HSE gives Ge on Sn's site in free-standing monolayer SnO (remark: one charge is never the lowest in HSE06 (negative U); an unsure charge correction; such values missed their lab check) a transition level above valence band (+2/+1) of 0.95 eV, a transition level below conduction band (+2/+1) of 3.04 eV and a transition level relative to the vacuum level (+2/+1) of -5.15 eV.

LAK on r²SCAN geometries predicts that an In atom (neighbours O at 2.09, 2.17, 2.20 and 2.21 Å; nearest metal Zn at 2.85 Å; 1.83 Å from the defect) with the most spin in its sphere at an O vacancy holding one H (charge 0; as H on metal; the missing O was bonded to 3 In and 1 Zn; nearest metals In at 1.8 Å, Zn at 2.2 Å, In at 2.5 Å, In at 2.7 Å and In at 2.8 Å) in low-density amorphous InGaZnO4 (5.53 g/cm³) (remark: a learned potential made the glass; it may ionize in a larger cell; this form is never the stable one in HSE06) has a net s spin on the atom (in its PAW sphere) of 0.085 electrons, a net p spin on the atom (in its PAW sphere) of 0.081 electrons and a net d spin on the atom (in its PAW sphere) of 0.012 electrons.

r²SCAN+rVV10 predicts that a Si dangling bond bonded to two C atoms and one N atom near the interface between nitrided SiO$_2$ and 4H-SiC(11$\bar{2}$0) (0.6 Å into the 4H-SiC from interface 1, total charge 0, reaction: Si-H + HCl → Si-Cl + H2) (remark: one path at one site in one model; not checked against measurements) has a forward barrier of 0.60 eV, a reverse barrier of 1.66 eV and a reaction energy (final less initial state) of -1.05 eV.

r²SCAN+rVV10 gives the etch step (*O)SiF3 + PF5(g) → *OPF4 + SiF4(g) (PF5 breaking the last Si-O back bond; once the site has reacted with 1 HF) on (0001)-oriented α-quartz (SiO2) with 9.7 × 10¹⁴ geminal surface hydroxyls per cm² (A_cell = 1.44 nm²) (remark: this method missed its lab check on barriers; the saddle covers only part of the step) an activation barrier (from the adsorbed state) of 2.91 eV and a transition-state energy (relative to the separated reactants) of 2.57 eV.

detailed balance with unit sticking on r²SCAN+rVV10//rev-vdW-DF2 predicts that AlH(N(CH3)2)2 adsorbed on Al-terminated θ-CuAl2(001) (remark: the same calculation in rev-vdW-DF2 missed its lab check on binding energies) has a log10 of the desorption rate constant in s⁻¹ (200 °C) of -10.7, a log10 of the desorption rate constant in s⁻¹ (300 °C) of -5.4 and a log10 of the desorption rate constant in s⁻¹ (400 °C) of -1.7.

RPBE at r²SCAN's lattice gives the N–Zn complex (N_Si–Zn_Si) in diamond cubic silicon (q = -1, C3v) a mean distance from N to 3 Si neighbours (for the defect's N, 64-site cell, one k-point) of 1.885 Å.

scalar-relativistic MP2 gives an isolated Mg⁰–Ag⁰ atom pair (head-on approach along the lowest potential curve found, at the stated c.m. energy) (remark: not checked against measurements) a distance of closest approach (at 1000 eV) of 0.514 Å and a distance of closest approach (at 3000 eV) of 0.3439 Å.

G0W0@r²SCAN + r²SCAN relaxation energies predicts that Pb on In's site in InAl7N8 [Cm] (an ordered alloy) (remark: spin-orbit coupling matters here, and is left out; the host's gap may be too narrow; not converged with the cell's size; not checked against measurements) has a transition level above valence band (+1/0) of 3.71 eV and a transition level above valence band (0/-1) of 3.93 eV.

optB88-vdW gives InMe3 adsorbed on bare C54-TiSi2(001) (coverage 0.64 per nm², intact) (remark: the thin slab distorts; the surface is metastable, as it has a lower form; at best metastable, as a reacted form is lower in r2SCAN+rVV10) a shortest bond from adsorbate C to surface Ti of 2.30 Å.

r²SCAN gives an interstitial N2 molecule in a-InZnO with In:Zn = 1:3 (0 charge state, N2 molecule, neither N coordinated to a metal cation) (remark: a learned potential made the glass) a N-N bond length of 1.097 Å, a highest harmonic wavenumber of the defect's atoms, with the host held of 2343 cm-1 and a mean Bader charge of that N of -0.07 e.

GGA-PBEsol gives carbon atoms inserted at random interstitial positions in ruthenium aluminide [#221] (defect-to-lattice-site ratio 11.8:100) a shortest distance from C to the nearest C of 3.03 Å, a shortest distance from C to the nearest Al of 1.88 Å, a shortest distance from C to the nearest Ru of 1.98 Å, a shortest distance from Al to the nearest Al of 2.43 Å, a shortest distance from Al to the nearest Ru of 2.39 Å and a shortest distance from Ru to the nearest Ru of 2.82 Å.

harmonic transition-state theory on optB88-vdW//rev-vdW-DF2 predicts that the elementary step Rh(acac)2* + H* → Rh(acac)* + acacH* over Rh(111) (Hacac: acetylacetone (enol), acac: acetylacetonate) (remark: the same calculation in rev-vdW-DF2 missed its lab check on barriers; only an estimate, as no saddle converged) has a log10 of the forward rate constant in s⁻¹ (200 °C, per site at unit coverages) of -2.6, a log10 of the forward rate constant in s⁻¹ (300 °C, per site at unit coverages) of 0.6, a log10 of the forward rate constant in s⁻¹ (400 °C, per site at unit coverages) of 2.8 and a log10 of the backward rate constant in s⁻¹ (300 °C, per site at unit coverages) of 7.7.